Cs2TiSe2S (P-1); r2SCAN+rVV10; effective hole mass along a direction 20 degrees from the crystallographic b axis 4.0 m_e; hole effective mass at 21° from the normal to the ab plane 8.6 m_e; valence-band hole effective mass at an angle of 24° to the reciprocal axis a* 24 m_e